Computed values

Interstitial C in 3C-SiC (F-43m) (3C polytype, charge +1, spin 1/2, about D2 symmetry, nucleus: C with 1 C at 1.31 Å and 2 Si at 1.83 Å, part of the defect and with the most spin, mean of 2 alike) was studied in r2SCAN on HSE06 geometries (remark: in a test radical the isotropic part was over 25% off the all-electron value), where its isotropic ¹³C hyperfine coupling a equals 54.5 MHz and its axial ¹³C hyperfine coupling b (A∥ = a + 2b) equals 42.3 MHz.

Within PBEsol ΔSCF on r2SCAN+rVV10 geometries, an N atom (bonded to 3 C, and to Si of the surface) of intact adsorbed NMe3 on dried amorphous SiO₂ substrate with exposed, strained silicon sites and 1.4 × 10¹⁴ free OH groups per cm² (coverage 0.69 × 10¹⁴ cm⁻²) (remark: not checked against measurements; one small patch, and a learned potential made the glass; the surface is metastable, as it has a lower form) is found to have a core-level N 1s binding-energy shift (relative to N bonded to 3 C in gaseous NMe3) of 2.50 eV.

a self-trapped-hole peroxide center with net charge +2 in amorphous In-Zn mixed oxide ([In]:[Zn] = 1:5) (residing within a few Å of an O atom with states at the top of the valence band, original first shell: Zn at 1.89, 1.91 and 1.93 Å) was studied in DD-PBE0 (remark: a learned potential made the glass; not checked against measurements, and a related check on crystals missed; one site in one model), where its transition level below conduction band (+2/0) equals 1.96 eV and its transition level above valence band (+2/0) equals 0.80 eV.

Within ωB97M-V/SMD//B3LYP-D4 with no outer waters, the aqueous conversion of [Cu(C3H3NS)(H2O)5]²⁺ (octahedral, doublet, ligand bound by 1 ring N) to [Cu(C3H3NS)(H2O)3]²⁺ (square planar, doublet, ligand bound by 1 ring N) (balanced by liquid water; ligand, in any protonation state: thiazole) (remark: not checked against measurements) is found to have a standard Gibbs energy change at 25 °C of 27.0 kJ/mol.

Diethylzinc adsorbed on a full inhibitor layer of (dimethylamino)trimethylsilane (bound by SiMe3(NMe2) → SiC5H14N* + ½ H2; 2.0 per nm²), less one molecule per cell, on bare Mo(110) slab (1.54 nm² supercell, gas pressure 10 Pa) was studied in transition-state theory on optB88-vdW//r2SCAN+rVV10 (remark: not checked against measurements; with estimated vibrations), where its log10 of the equilibrium fractional coverage by the intact molecule, ignoring reactions (250 °C) equals 0.0.

the dissociation of BOC(CH₃)(CHC(CH₃)(O))* into acac* and B* on Ir(211) (acac: acetylacetonate) was studied in optB88-vdW//rev-vdW-DF2 (remark: the same calculation in rev-vdW-DF2 missed its lab check), where its activation barrier from the adsorbed reactant equals 1.13 eV.

Within ωB97M-V/SMD//B3LYP-D4, the aqueous cleavage of the Si-Si bond of SiH2(OH)-SiH(SiH3)2 (a cluster model of silicon) by water (3 further explicit waters, in pure water, direct path with no adduct) (remark: this method missed its lab check) is found to have a Gibbs energy of the reactant complex relative to the separated reactants (25 °C) of 13.9 kJ/mol, a Gibbs energy of the first transition state relative to the separated reactants (Si-O forms, Si-Si breaks and H transfer, 25 °C) of 81.0 kJ/mol, a Gibbs energy of the intermediate relative to the separated reactants (with the bond broken and a new group on the center, 25 °C) of 58.2 kJ/mol, a Gibbs energy of the second transition state relative to the separated reactants (H transfer, 25 °C) of 59.9 kJ/mol and a Gibbs energy of the product complex relative to the separated reactants (25 °C) of -81.4 kJ/mol.

A Si atom (bonded to 4 O at 1.60 to 1.65 Å; 2.5 Å into the amorphous SiO2 from the Si0.75Ge0.25/SiO2 interface at the channel's lower face) in a stack of HfO₂/SiO₂ gate stack on Si₀.₇₅Ge₀.₂₅(001) biaxially strained to Si was studied in HSE06 hybrid DFT (remark: one small model of the interface; the alloy is an ordered stand-in), where its intrinsic-atomic-orbital (IAO) charge of Si (ground state) equals 1.80 e.

A Zn atom (bonded to 4 O; 3.86 Å from the defect) at an O vacancy holding two H (charge +2; as one H on metal and a hydroxyl; the missing O was bonded to 1 In and 3 Zn; nearest metals Zn at 2.0 Å, Zn at 2.3 Å, Zn at 2.4 Å, In at 2.4 Å and Zn at 3.2 Å) in non-crystalline In-Zn oxide of metal composition In:Zn = 1:3 was studied in r2SCAN meta-GGA (remark: such values missed their lab check; a learned potential made the glass), where its quadrupole coupling C_Q of ⁶⁷Zn equals -14.7 MHz and its field-gradient asymmetry η equals 0.78.

Within r2SCAN+rVV10, Zr grown pseudomorphically on V(100) (remark: this method missed its lab check on wetting; the slab's magnetism may be an artefact) is found to have an energy per atom to add monolayer 1 from the unstrained bulk metal (negative if it wets) of -0.44 eV, an energy per atom to add monolayer 2 from the unstrained bulk metal of 0.34 eV, an energy per atom to add monolayer 3 from the unstrained bulk metal of -0.10 eV, a change in surface energy from the first monolayer, against the bulk metal of -0.79 J/m², a binding energy per atom of the first monolayer against free atoms (positive if bound) of 6.39 eV and an energy per atom to bury the first monolayer under the substrate's top layer of 0.96 eV.

Within r2SCAN+rVV10//rev-vdW-DF2, Ru(C2H5)Cp(CO)2 adsorbed on Ru(0001) precovered with 5.0 C2H5 per nm² (1.59 nm² cell) (remark: the same calculation in rev-vdW-DF2 missed its lab check on clean surfaces; the layer rearranges into a higher form than its reference, and a lower one may exist; the search may have missed a lower arrangement of the layer) is found to have an adsorption energy (negative if bound) of -1.61 eV.

A B vacancy (VB) in cubic BAs (total magnetic moment 3 μB for q = 0 and 2 μB for q = -1) was studied in HSE06 hybrid DFT (remark: the spin is unsure; such values missed their lab check), where its emission width at 0 K (electron capture at charge 0) equals 0.12 eV and its emission width at 0 K (hole capture at charge -1) equals 0.14 eV.

Within scalar-relativistic r2SCAN, an isolated neutral As–Sb atom pair (pair potential normalized to the Coulomb repulsion of the bare nuclei, lowest electronic state obtained) (remark: not checked against measurements) is found to have a screening function (0.3 Å apart) of 0.125, a screening function (0.35 Å apart) of 0.0984, a screening function (0.4 Å apart) of 0.0795, a screening function (0.45 Å apart) of 0.0630, a screening function (0.5 Å apart) of 0.0503 and a screening function (0.6 Å apart) of 0.0339.

the gas-phase reaction ZrCl3(dmp) → ZrCl3 + dmp (dmp: 3-dimethylaminopropyl) was studied in ωB97M(2)//PBE0-D3(BJ) (remark: not checked against measurements), where its bond dissociation enthalpy at 298 K equals 373.8 kJ/mol.

The reaction Br* + H* → HBr(g) (recombinative desorption) at two neighbouring atoms of a step's edge (Ge-Br and Ge-H) on otherwise hydrogen-covered silicon (001)-(2×1) surface with SB steps in the nonrebonded configuration (slab model with a 4.73 nm² lateral cell) was studied in r2SCAN+rVV10 (remark: a state with two lone dangling bonds may have a lower, spin-polarized form; its electronic state is in doubt), where its zero-point correction to the reaction energy (to the separated products) equals -0.07 eV.

the parallel ZrSe₂ (top)/GaSe (bottom) heterobilayer switched from AbbA BcA to AbbA CaB stacking by interlayer sliding (stacking listed bottom to top, anions in uppercase, layers strained to a common in-plane lattice constant) was studied in DFT-LDA (remark: not checked against measurements; the LDA lacks long-range dispersion), where its interlayer binding energy (in AbbA BcA stacking) equals 11.98 meV/Å².

Within ωB97M-V//ωB97X-D3(BJ), gaseous W(CO)5(PH3) (name: pentacarbonyl(phosphine)tungsten) is found to have a change in the cation's energy on relaxing from the neutral's geometry of -0.25 eV.

An inhibitor layer of imidazole (bound by imidazole → C3H3N2* + ½ H2) on clean TiN(100) surface (1.78 nm² of surface per supercell) was studied in optB88-vdW//r2SCAN+rVV10 (remark: r2SCAN+rVV10 missed its lab check on layers' densities and losses), where its saturation coverage (until sites run out or further molecules gain over 0.6 eV less than the first) equals 3.9 molecules per nm².

Within DD-r2SCAN, a defect pair of substitutional Pt and an interstitial H atom (Pt_Si–Hᵢ) in diamond cubic Si (total magnetic moment 0 μB for q = +1 and 1 μB for q = 0) is found to have a mass-weighted displacement ΔQ between the charge states (+1/0) of 3.27 amu^½ Å and a largest displacement of an atom between the charge states (+1/0) of 0.54 Å.

An interstitial F atom (Fᵢ) in cubic AuAl₂ (Fm-3m) (energetically most favorable site, F supplied by HF precursor, H₂ given off) was studied in RPBE on rescaled r2SCAN geometries (remark: not checked against measurements), where its solution energy (without zero-point energy) equals 1.15 eV and its solution energy (with zero-point energy from r2SCAN) equals 1.10 eV.

an isolated neutral Zn–Nb atom pair (lowest electronic state found, relative to the separated-atom limit) was studied in scalar-relativistic Hartree-Fock (remark: not checked against measurements), where its interaction energy (0.3 Å apart) equals 7899.7 eV, its interaction energy (0.35 Å apart) equals 5319.9 eV, its interaction energy (0.4 Å apart) equals 3693.8 eV, its interaction energy (0.45 Å apart) equals 2631.1 eV, its interaction energy (0.5 Å apart) equals 1934.8 eV and its interaction energy (0.6 Å apart) equals 1053.8 eV.

Within DFT (PBEsol), Te segregated at the Σ5 (310)[001] symmetric tilt grain boundary in fcc Cu (solute concentration at the boundary of 1 atom/0.81 nm²) (remark: only its sign in r2SCAN was checked against measurements) is found to have a Rice-Wang change in the work of separation per solute atom (negative if embrittling) (solute at its most stable site on either fracture surface) of -1.96 eV.

An O atom (bonded to 3 Al at 1.76 to 2.01 Å; 1.3 Å into the amorphous Al2O3 from the interface) in a stack of o-Hf₀.₅Zr₀.₅O₂(100)/a-Al₂O₃ heterostructure was studied in r2SCAN ΔSCF on HSE06 geometries (remark: atoms' shifts narrowly missed their lab check; one small model of the interface; the alloy is an ordered stand-in; includes this model's interface dipole), where its core-level O 1s binding-energy shift (relative to the mean line inside the orthorhombic Hf0.5Zr0.5O2) equals 1.10 eV.

Within r2SCAN meta-GGA, a Zn atom (bonded to 4 O; to 5 O without the defect; 3.45 Å from the defect) at interstitial H (charge -1; as a hydroxyl; nearest metals In at 2.5 Å, Zn at 2.6 Å, Ga at 2.6 Å, In at 2.6 Å and In at 3.0 Å) in non-crystalline In–Ga–Zn oxide with [In]:[Ga]:[Zn] = 2:1:1 (remark: not checked against measurements; a learned potential made the glass; it may ionize in a larger cell; metals trap two of the electrons, and in HSE06 such forms are almost never as stable as charge +1; includes a lasting rearrangement of the glass; without the cell's charged background, about 0.2 eV higher per unit of positive charge; with the core hole its sign may differ) is found to have an initial-state Zn 1s binding-energy shift (relative to its element's mean in the defect-free film) of -0.06 eV and an initial-state Zn 1s binding-energy shift (relative to the same atom without the defect) of -0.02 eV.

Sn-doped polar orthorhombic (Pca2_1) ZrO₂ with Sn on 3.12% of the cation sites and uncompensated vacancies on 3.12% of the O sites (fully relaxed (zero stress), one Zr₃₁SnO₆₂ SQS realization, single ferroelectric domain, Voigt axes 1 ∥ long lattice vector and 3 ∥ P counted from fluorite) was studied in DFT (PBEsol) (remark: not checked against measurements), where its elastic constant C11 equals 336 GPa, its elastic constant C22 equals 341 GPa, its elastic constant C33 equals 332 GPa, its elastic constant C23 equals 114 GPa, its elastic constant C13 equals 102 GPa and its elastic constant C12 equals 131 GPa.

the gas-phase ion-pair formation e⁻ + Ru(cod)(CO)3 → Ru(cod)(CO)2⁻ + CO⁺ + e⁻ (cod: 1,5-cyclooctadiene) was studied in B2GP-PLYP-D3(BJ)//ωB97X-D3(BJ) (remark: not checked against measurements), where its thermochemical threshold energy at 0 K equals 14.39 eV.

polar orthorhombic (Pca21) ZrO2 with Mo on 6.25% of the cation sites and compensating vacancies on 3.12% of the cation sites (stress-free, one quasi-random Zr29Mo2O64 cell) was studied in HSE06 hybrid DFT (remark: not checked against measurements), where its Hill bulk modulus equals 144 GPa and its Hill shear modulus equals 85 GPa.

Within LDA on r2SCAN+rVV10 geometries, a shorted capacitor of tetragonal (P4mm) KNbO3 (001) between TiC(001) electrodes (17 cation planes thick, ending in NbO2, rock-salt TiC strained to fit the film, abrupt single-domain model) (remark: the same calculation in r2SCAN+rVV10 missed its lab check; the electrode is strained by up to 8.1%; sensitive to the k-mesh; carriers spilled into the film in r2SCAN+rVV10, so barriers and fields reflect a pinned band edge, not the interface; includes any change in the interface's bonding) is found to have a change in the electron barrier on polarization switching (pointing away from the electrode minus toward it) of 0.30 eV.

Within HSE06-D3(BJ) on r2SCAN+rVV10 geometries, one H2 molecule on free-standing monolayer h-BN with a four-atom hole (one N and its three neighbours) whose 6 rim atoms each carry one H (remark: r2SCAN+rVV10 missed its lab check on the few such cases measured; partly strain, at r2SCAN+rVV10's lattice constant) is found to have an energy relative to the free gas (at the transition state for passing through) of 0.38 eV and a barrier to pass through the sheet from its physisorption well of 0.47 eV.

Within r2SCAN meta-GGA, an O vacancy (VO) in bixbyite In₂O₃ (Ia-3) (total magnetic moment 0 μB for q = +2 and 1 μB for q = +1) (remark: one charge would lose its carrier to a band; from an extrapolated curve; such values missed their lab check) is found to have a relaxation energy (charge +1, from the geometry of charge +2) of 0.31 eV and a Huang Rhys factor (charge +1, from the geometry of charge +2) of 9.9.

Within HSE06 hybrid DFT, interstitial Ta in beta-Si3N4 (P63/m) (in its lowest form at each charge) (remark: the supercell may bias an open shell's anisotropy; not checked against measurements) is found to have a slope of the formation energy with tensile biaxial strain in the (001) plane (charge +2, Fermi level at the valence band top) of -120 meV/% and a slope of the formation energy with tensile strain under uniaxial stress along [100] (charge +2, Fermi level at the valence band top) of -34 meV/%.

bond scission in SiBrCl* yielding SiBr* + Cl* on Si-terminated HfSi(210) (axes chosen so that b < c < a) was studied in harmonic transition-state theory on rev-vdW-DF2 (remark: this method missed its lab check on barriers), where its log10 of the forward rate constant in s⁻¹ (200 °C) equals 11.7, its log10 of the forward rate constant in s⁻¹ (300 °C) equals 11.9, its log10 of the forward rate constant in s⁻¹ (400 °C) equals 12.0 and its log10 of the backward rate constant in s⁻¹ (300 °C, per site at unit coverages) equals 9.4.